Computed values

With HSE06+D3, we obtain for a two-dimensional structure of Sn2PtS6 [C2/m, monoclinic] (layer count 1) a calculated E_g of 2.46 eV. With HSE06, we obtain for the (010) surface of AgInSeTe [Cc] (13.3 Å film) a mean nearest-neighbour distance of 2.662 Å, a film thickness measured between the outermost atomic centers of 12.24 Å and a shortest interatomic distance of 2.576 Å. Calculations on the (100) surface of Ag2CuPS4 [I-4] (5.5 Å film) with HSE06 yield a calculated direct band gap of 3.043 eV. With PBEsol, we obtain for the (11-20) surface plane of Al2C [P-3m1, trigonal] (slab thickness = 4.6 Å) a surface energy per unit area of 2.12 J/m2. With r²SCAN, we obtain for the (10-10) surface plane of CoNi2Ga6 [P-3m1, trigonal] (slab thickness = 6.9 Å) a mean nearest-neighbour distance of 2.359 Å, a film thickness measured between the outermost atomic centers of 5.636 Å and a shortest interatomic distance of 2.323 Å. Calculations on the (110) surface plane of Hf2TaRu [P4/mmm, tetragonal] (slab thickness = 6.8 Å) with HSE06 yield a calculated E_g of 0.00 eV. Calculations on ZrRhP [Pnma, orthorhombic] with r²SCAN yield an electronic DOS in a window of about ±0.4 eV centered on the Fermi energy of 0.241 states/eV per atom. With HSE06, we obtain for the (101) surface plane of YAuBi2 [P4/nmm, tetragonal] (slab thickness = 8.3 Å) (remark: doubtful: it includes the strain energy of another functional's geometry) a surface energy per unit area of 0.59 J/m2. With PET-MAD-S 1.6 (machine-learned potential), we obtain for TaMo2BC [Pmc21] a bulk modulus K of 282 GPa. Calculations on a slab cut parallel to the (0001) plane of Fe2Al (~10 Å thick ({111} of the parent cubic lattice), outermost Fe replaced by Mn) with PBEsol yield a work function Φ of 3.56 eV. Calculations on Ga4Al2P3As3 [P-4m2, tetragonal] with PBEsol0+SOC yield a calculated width of the largest electronic gap close to E_F of 2.337 eV and a calculated energy of the lowest unoccupied state relative to the highest occupied state of 2.337 eV. Calculations on Cd substituting for Ag in ScPd9Ag2 [P4/mmm] (1 in 8) with HSE06 (remark: doubtful: it includes the strain energy of another functional's geometry) yield a ΔE_sub of -1.28 eV. Calculations on ordered Si2Se0.5S0.5 [P-1, triclinic] with r²SCANh (remark: doubtful: it includes the strain energy of another functional's geometry) yield a mixing enthalpy with respect to Cmcm Si2Se and Cmcm Si2S of -2.135 meV per atom. Calculations on a slab cut parallel to the (101) plane of VPd3Cu2 (thickness ≈ 13 Å, indexed as {301} in the underlying tetragonal cell, Au substituted for the outermost Cu) with PBEsol yield a mean nearest-neighbour distance of 2.573 Å, a thickness excluding van der Waals radii of 12.73 Å and a substituent–host nearest-neighbor distance in the film of 2.728 Å. Calculations on a neutral Ba-site vacancy (V_Ba) in BaCaZnSe3 [Cmcm, orthorhombic] (36-atom host supercell) with r²SCAN yield a calculated width of the largest electronic gap close to E_F of 2.383 eV and a calculated energy of the lowest unoccupied state relative to the highest occupied state of 0.000 eV. With PBEsol, we obtain for a Ba-for-Ca substitution (Ba_Ca) in calcium tungsten oxide [C2/c, monoclinic] (1/4 substitution) (remark: doubtful: it relaxed to a cell whose proportions differ from the given one's by over 8%) a ΔE_sub of 0.59 eV. Calculations on the (100) surface of NdSF [P4/nmm] (5.8 Å film) with HSE06 yield an electron affinity χ of 3.31 eV. Calculations on the (100) surface of Sc5AsSe5 [C2/m] (11.4 Å film) with HSE06 yield a work function Φ of 3.59 eV. With PBEsol, we obtain for a neutral O vacancy (3-fold site) in BaMnS2O8 [R-3] (36-atom cell) a net spin magnetisation per cell of 15 μ_B and a largest on-site spin moment of 4.306 μ_B. Calculations on the (110) surface plane of Sr3BeN2O [P4/mmm, tetragonal] (slab thickness = 13.2 Å) with HISS yield a calculated E_g of 2.19 eV. Calculations on RhPdZnGa [P4mm, tetragonal] with TASK yield a calculated E_g of 0.00 eV. Calculations on LaInPo2 [Amm2] with HSE06 yield a calculated direct band gap of 0.385 eV. Calculations on Ba8Ir4CuAu3 [R3m, rhombohedral] with r²SCAN yield an atomic volume of 38.0 Å3/atom. With HSE06, we obtain for ordered Ga0.5Al0.5P [P2_1/m, monoclinic] a shortest interatomic distance of 2.206 Å. Calculations on the (100) surface plane of AgVF6 [C2/m, monoclinic] (slab thickness = 7.8 Å) with HSEsol+SOC yield an electron affinity χ of 6.44 eV. With PET-OMat-S (machine-learned potential), we obtain for a neutral Ti antisite on the Ni site (Ti_Ni) (site 1 of 3) in TiNi7 [P-6m2, hexagonal] (Ni-rich environment, 24 atoms per supercell) an energy of formation of -0.66 eV. With PBEsol, we obtain for Ti5Fe4Ga [P4/mmm, tetragonal] an electronic DOS in a window of about ±0.4 eV centered on the Fermi energy of 0.707 states/eV per atom. Calculations on the (001) surface plane of RhPt2 [I4_1/amd, tetragonal] (slab thickness = 11.6 Å) with r²SCAN yield a work function Φ of 5.48 eV. With PBEsol, we obtain for a Sc-for-Zr substitution (Sc_Zr) in ZrCuGa [F-43m, cubic] (1/8 substitution) a ΔE_sub of 0.27 eV. With HSE06, we obtain for a neutral Lu-site vacancy (V_Lu) (site 2 of 2) in YLu2ScO6 [R3, rhombohedral] (30-atom host supercell) a calculated width of the largest electronic gap close to E_F of 4.230 eV, a calculated energy of the lowest unoccupied state relative to the highest occupied state of 0.057 eV, a net spin magnetisation per cell of 3 μ_B and a largest on-site spin moment of 0.562 μ_B. Calculations on BeCdSi2P4 [Ama2, orthorhombic] with r²SCAN yield a density ρ of 3.253 g/cm3, a mean nearest-neighbour distance of 2.224 Å, an a of 7.464 Å, a unit-cell parameter b of 7.626 Å, a lattice constant c of 10.81 Å and a mean separation ⟨d⟩ between cadmium and its 4 closest neighbors of 2.447 Å. Calculations on a neutral Al vacancy in InAl2BN4 [P-42m] (64-atom cell, from the pure elements) with MS-PBEl (remark: doubtful: it includes the strain energy of another functional's geometry) yield an energy of formation of 6.58 eV.